DFT results

LaCN2F, (110)-oriented film, film thickness ~13 Å, plane indexed on the ordered lattice
functional: r2SCAN
electron affinity: 2.23 eV

CoI3 in C2/m, No. 12, atomically thin sheet, number of layers: 1
functional: HSE06
electron affinity: 4.15 eV

Ag3AsSe4(100) surface in Pmn2_1, No. 31, 15.9 Å thick film
functional: PBEsol
electron affinity: 4.50 eV

BaInTaO5(110) surface in C2/c, No. 15, 11.0 Å thick film
functional: r2SCAN+D3(BJ)-ATM
electron affinity: 2.31 eV

CuPt-ordered InGaSb2 in R3m, (11-20) surface, 4.5 Å film
functional: r2SCAN
electron affinity: 3.79 eV

AgAlTe2, (010) film, about 9 Å thick ({110} on the underlying cubic axes)
functional: PBEsol
electron affinity: 4.12 eV

Rb2PdSSe(100) surface in Imm2, No. 44, 7.4 Å thick film
functional: PBEsol
electron affinity: 2.37 eV

CoTiRhSe4(010) surface in Cm, No. 8, 3.5 Å thick film
functional: HSE06
electron affinity: 4.82 eV

Cs2NaFeH6(11-20) surface in P-3m1, No. 164, 12.3 Å thick film
functional: HSE06
electron affinity: 1.40 eV

Sr2Ru3O8(110) surface in C2/m, No. 12, 5.4 Å thick film
functional: HSE06
electron affinity: 2.90 eV

Cd5S3Te2(11-20) surface in R3m, No. 160, 4.3 Å thick film
functional: r2SCAN
electron affinity: 3.49 eV

aragonite CaCO3(001) surface, 11.9 Å thick film
functional: HISS
electron affinity: 0.59 eV